{"compound": "tungsten on the gallium site with added fluorine near the interface of a-Al2O3 on a-InGaZnO4", "system": "in the amorphous InGaZnO4, 2.4 Å away from interface 1", "method": "HISS", "remark": "one site in one model; includes a wider rearrangement of the stack; not checked against measurements", "energy released on binding a free F atom, with the defect in charge state +2 both before and after [eV]": 5.49, "binding energy Eb referenced to an isolated F atom, positive for a bound state, for the Fermi level at the valence band maximum of amorphous InGaZnO4 [eV]": 2.37, "binding energy Eb referenced to an isolated F atom, positive for a bound state, for the Fermi level at the middle of the amorphous InGaZnO4 band gap [eV]": 4.15, "E_bind of F (isolated-atom reference, positive = stable against loss of the atom), EF at the amorphous InGaZnO4 CBM [eV]": 5.49}
{"compound": "O vacancy with added F near the amorphous SiO2/amorphous InGaZnO4 interface (model 2)", "system": "in the amorphous SiO2, 1.7 Å away from interface 1", "method": "HISS", "remark": "one site in one model; a nearby site is lower; a lower state of another sort isn't counted; includes a wider rearrangement of the stack; not checked against measurements", "energy released on binding a free F atom, with the defect in charge state +1 both before and after [eV]": 6.68}
{"compound": "an O vacancy with added F near the interface of amorphous HfO2 on amorphous InGa3Zn2O8", "system": "1.4 Å into the amorphous InGa3Zn2O8 from interface 1", "method": "HSE06", "remark": "one site in one model; includes a wider rearrangement of the stack; not checked against measurements", "energy released on binding a free F atom, with the defect in charge state +1 both before and after [eV]": 5.37}
{"compound": "a Si dangling bond (backed by three O) with added F near the interface of SiO2 on the polar faces of 4H-SiC", "system": "4.6 Å into the amorphous SiO2 from interface 1, the Si face, (0001), of 4H-SiC against SiO2", "method": "r²SCAN", "remark": "one site in one model; the site was built around H, so may be tight; a lower structure may be missing; not checked against measurements", "energy released on binding a free F atom, with the defect in charge state 0 both before and after [eV]": 7.04, "energy released on capture of an isolated fluorine atom from vacuum (EF − EV = 0 in 4H-SiC) [eV]": 5.55, "F removal energy referenced to the free atom at EF = (Ec + Ev)/2 of 4H-SiC (positive if bound) [eV]": 6.85, "fluorine binding energy referenced to the isolated atom in the n-type limit (Fermi energy at the CBM of 4H-SiC, positive if favorable) [eV]": 7.04}
{"compound": "an O vacancy with added F near the interface of amorphous HfO2 on amorphous In3GaZn2O8", "system": "6.4 Å into the amorphous In3GaZn2O8 from interface 1", "method": "HISS", "remark": "one site in one model; a lower structure may be missing; not checked against measurements", "binding energy Eb referenced to an isolated F atom, positive for a bound state, for the Fermi level at the valence band maximum of amorphous In3GaZn2O8 [eV]": 1.51, "binding energy Eb referenced to an isolated F atom, positive for a bound state, for the Fermi level at the middle of the amorphous In3GaZn2O8 band gap [eV]": 3.11, "E_bind of F (isolated-atom reference, positive = stable against loss of the atom), EF at the amorphous In3GaZn2O8 CBM [eV]": 4.70}